Computed values

1. AgScSe₂ (space group P2₁2₁2₁, #19), lattice fixed to that of LuAgSe₂: hybrid DFT (HSE06) calculated band gap E_g 1.8 eV
2. BiSnSbTe₄, two-dimensional crystal: hybrid DFT (HSE06) (remark: doubtful: the step to a band edge, which was taken from another method's bands, may not hold here) calculated band gap E_g 0.8 eV
3. barium sulfide (space group P6₃/mmc, #194), initially NiAs-type: GW (G0W0@LDA) calculated band gap E_g 3.8 eV; vs observed: BaS (rock salt, Fm-3m): band gap = 3.78 eV (indirect)
4. YNaC₂O₆ (space group C2, #5), -1.6% strain applied along the [100] axis: HSE06@PBE calculated band gap E_g 6.9 eV